Simulation summary

formula & system & functional & remark & electron barrier shift (positive for an increase in effective work function) [eV] \\
\hline
V_O in a TiN(111)/m-HfO$_2$(001)/TiN(111) stack & 0.9 Å from the outermost electrode layer at interface 2, site with 1 Hf + 3 Ti nearest neighbours, areal density 6.3×10¹³ cm⁻² & LAK & one site in one model; only its sign was checked against measurements & 0.02 \\